Compound & Space group & System & Functional & Result \\
\hline
Hg4SSe2Te & Cmmm & on the lattice of Eu4SSe2Te & PBEsol & average nearest-neighbor distance ⟨d$_{NN}$⟩ 2.960 Å; mean bond length between the Hg site and its 6 nearest neighbours 3.009 Å \\
B5N4P & I-4 & +2.4% uniaxial strain along [001], other dimensions held & r2SCAN & average nearest-neighbor distance ⟨d$_{NN}$⟩ 1.628 Å; shortest B–X distance (X in the first shell) 1.598 Å; longest B bond length in the first coordination shell 1.853 Å \\
monoclinic Tl$_2$PdHgCl$_6$ & C2/m, monoclinic & strained +3% in shear between [001] and [010] & r2SCAN & average nearest-neighbor distance ⟨d$_{NN}$⟩ 2.487 Å; shortest Hg–X distance (X in the first shell) 2.319 Å; longest Hg bond length in the first coordination shell 2.319 Å \\
tetragonal LaLuCu$_2$O$_2$Se$_2$ & P4mm, tetragonal & +2% biaxial strain parallel to (100), zero out-of-plane strain & r2SCAN & average nearest-neighbor distance ⟨d$_{NN}$⟩ 2.384 Å; shortest Lu–X distance (X in the first shell) 2.206 Å; longest Lu bond length in the first coordination shell 2.234 Å \\
trigonal Fr$_2$ZnCdI$_6$ & P$\bar{3}$m1, trigonal & lattice fixed to that of Fr$_2$MgZnI$_6$ & r2SCAN & average nearest-neighbor distance ⟨d$_{NN}$⟩ 3.147 Å; mean bond length between the Cd site and its 6 nearest neighbours 2.976 Å \\
B4P3Sb & P3m1 & +1% uniaxial strain along [1-100], other dimensions held & r2SCAN & average nearest-neighbor distance ⟨d$_{NN}$⟩ 1.999 Å; shortest Sb–X distance (X in the first shell) 2.135 Å; longest Sb bond length in the first coordination shell 2.291 Å \\
hexagonal WZrGe$_2$ & P$\bar{6}$m2, hexagonal & lattice fixed to that of WTiGe$_2$ & r2SCAN & average nearest-neighbor distance ⟨d$_{NN}$⟩ 2.606 Å; mean bond length between the Zr site and its 12 nearest neighbours 2.887 Å \\
AgSnBr3 & P1 & on the lattice of AgSnCl3 & PBEsol & average nearest-neighbor distance ⟨d$_{NN}$⟩ 2.643 Å; average distance from the Br site to the atoms in its nearest-neighbour shell 2.797 Å \\
rhombohedral MgIn$_2$GeO$_6$ & R$\bar{3}$, rhombohedral & lattice fixed to that of MgLa$_2$GeO$_6$ & HSE06 & average nearest-neighbor distance ⟨d$_{NN}$⟩ 1.995 Å; mean bond length between the In site and its 3 nearest neighbours 2.131 Å \\
hexagonal TiTaInC & P$\bar{6}$m2, hexagonal & lattice fixed to that of TiVInC & r2SCAN & average nearest-neighbor distance ⟨d$_{NN}$⟩ 2.305 Å; mean bond length between the Ta site and its 3 nearest neighbours 2.164 Å \\
tetragonal AgInGeSe$_4$ & I$\bar{4}$, tetragonal & uniaxial [001] strain of +1.5%, laterally clamped & HSE06 & average nearest-neighbor distance ⟨d$_{NN}$⟩ 2.457 Å; shortest Se–X distance (X in the first shell) 2.379 Å; longest Se bond length in the first coordination shell 2.688 Å \\
monoclinic CuCdGaS$_3$ & Cm, monoclinic & +3% biaxial strain parallel to (001), zero out-of-plane strain & r2SCAN & average nearest-neighbor distance ⟨d$_{NN}$⟩ 2.358 Å; shortest Ga–X distance (X in the first shell) 2.270 Å; longest Ga bond length in the first coordination shell 2.413 Å \\
orthorhombic In$_3$BP$_4$ & Amm2, orthorhombic & lattice fixed to that of Ga$_3$BP$_4$ & HSE06 & average nearest-neighbor distance ⟨d$_{NN}$⟩ 2.150 Å; mean bond length between the In site and its 4 nearest neighbours 2.381 Å \\
zinc-blende BAs & - & +2% biaxial strain parallel to (110), zero out-of-plane strain & r2SCAN & average nearest-neighbor distance ⟨d$_{NN}$⟩ 2.090 Å; shortest As–X distance (X in the first shell) 2.090 Å; longest As bond length in the first coordination shell 2.110 Å \\
trigonal VSTe & P3m1, trigonal & lattice fixed to that of SnSTe & rVV10 & average nearest-neighbor distance ⟨d$_{NN}$⟩ 2.598 Å; mean bond length between the V site and its 6 nearest neighbours 2.675 Å \\
trigonal ZrV$_2$S$_4$Se$_2$ & P$\bar{3}$m1, trigonal & -2.25% biaxial strain parallel to (0001), zero out-of-plane strain & rVV10 & average nearest-neighbor distance ⟨d$_{NN}$⟩ 2.469 Å; shortest V–X distance (X in the first shell) 2.378 Å; longest V bond length in the first coordination shell 2.553 Å \\